With PBEsol+DMFT, we obtain for Ta3WTi2C6 in P-3m1, No. 164 a long-time d-shell moment in the paramagnet (maximum over sites) of 0.052 μB, a largest instantaneous d-shell moment m_inst of 1.507 μB and a mass enhancement m*/m of 1.029. With r2SCAN, we obtain for Ce2Ir3PdSi4 in P-4m2 (at 5 GPa) a spin polarization near the Fermi level of 29.30 % and a maximum local spin moment of 0.635 μB. With PBEsol, we obtain for Ti2NbMn3 in P4/mmm, No. 123 a formation energy per atom of -0.26 eV per atom. Calculations on UFeGa5 in P4/mmm, No. 123 (uniaxial strain ε = +2% along [110]) with PBEsol (remark: doubtful) yield a net spin moment of 0.16 μB/atom. With PET-MAD-S 1.6 (machine-learned potential), we obtain for Ga3AlNP3 in R3m a bulk modulus B_0 of 94 GPa. Calculations on Y2TiPd6 in P6/mmm, No. 191 (at the lattice parameters of Y2TiCu6) with LDA yield a net spin moment of 0.05 μB/atom. Calculations on AgHS in Pmc2_1, No. 26 with PBEsol (remark: without LO-TO splitting) yield a maximum zone-center phonon frequency (no LO-TO splitting) of 2475 cm-1. Calculations on BaHfSb2O8 in C2/m, No. 12 with r2SCAN (remark: doubtful) yield a hole eff. mass (directional harmonic avg.) of 3.350 m_e. With LDA (VWN), we obtain for TaWMoS6 in Cm (remark: doubtful: the average over energy may be far from the value at the Fermi level itself, and can even change the other way) an electronic density of states near the Fermi level (within about 0.2 eV) of 0.314 states/eV per atom. With LDA, we obtain for CsSrCaO6I in R3 an effective mass of electrons of 0.56 m_e. With PBEsol, we obtain for Ga3BP4 in I-42m, No. 121 (at p = 6 GPa) a V/N of 16.7 A^3/atom. With RPA@r2SCAN, we obtain for YPd2Al3 in P6/mmm a formation energy per atom of -0.90 eV per atom.